Simulation summary

[r2SCAN meta-GGA] CrCoIr6 (P4/mmm, no. 123): average Bader volume per Cr atom = 8.7 Å^3, average Bader volume per Co atom = 9.3 Å^3, average Bader volume per Ir atom = 15.2 Å^3
[r2SCAN meta-GGA] CsTa(PO4)2 (C2/m, no. 12): average Bader volume per Cs atom = 37.3 Å^3, average Bader volume per Ta atom = 8.8 Å^3, average Bader volume per P atom = 2.9 Å^3, average Bader volume per O atom = 17.0 Å^3
[r2SCAN meta-GGA] RhPd5 (Cmmm): average Bader volume per Rh atom = 14.8 Å^3, average Bader volume per Pd atom = 14.9 Å^3
[r2SCAN+rVV10] AsCl3 (P212121, no. 19): average Bader volume per As atom = 18.4 Å^3, average Bader volume per Cl atom = 30.3 Å^3
[r2SCAN meta-GGA] SrAu2In2 (P4/nmm, no. 129): average Bader volume per Sr atom = 20.6 Å^3, average Bader volume per Au atom = 29.6 Å^3, average Bader volume per In atom = 22.7 Å^3
[r2SCAN meta-GGA] Ti7Al (Fm-3m): average Bader volume per Ti atom = 16.3 Å^3, average Bader volume per Al atom = 22.7 Å^3
[r2SCAN meta-GGA] MgCu3 (P63/mmc, no. 194): average Bader volume per Mg atom = 5.3 Å^3, average Bader volume per Cu atom = 15.6 Å^3
[r2SCAN meta-GGA] ordered Ta0.5Nb0.5Mn (P4/mmm, no. 123): average Bader volume per Ta atom = 14.8 Å^3, average Bader volume per Nb atom = 13.9 Å^3, average Bader volume per Mn atom = 14.0 Å^3